First-principles data

Task: estimate the r2SCAN+rVV10 result for a C atom (bonded to 3 H and Ga; one of 3 alike) of intact adsorbed GaMe3 on α-quartz SiO2(10-10) with 7.6 vicinal silanols per nm² (coverage = 0.76/nm2).
Answer: length of the shortest carbon–hydrogen bond 1.09 angstrom, largest bond length d(C–H) 1.10 angstrom, C–Ga bond length 1.98 angstrom and z − z(top heavy atom of the adsorbate-free surface) 1.9 angstrom

Task: estimate the r2SCAN+rVV10 result for a C atom (bonded to 2 H, N and C; one of 3 alike) of intact adsorbed NEt3 on hydroxylated monoclinic ZrO2(-111) surface (4.5 bridging OH/nm²) (coverage = 0.75/nm2).
Answer: length of the shortest carbon–hydrogen bond 1.09 angstrom, largest bond length d(C–H) 1.10 angstrom, C–N bond length 1.47 angstrom, d_C-C 1.51 angstrom and z − z(top heavy atom of the adsorbate-free surface) 1.8 angstrom